Calculated properties

Formula & Symmetry & Theory & Remark & Energy of mixing from MgH2MoO5 and MgH2WO5 in the P-1 structure [meV/atom] \\
\hline
Mg2H4MoWO10 & P1 & r2SCAN & doubtful: it includes the strain energy of another functional's geometry & 0.019 \\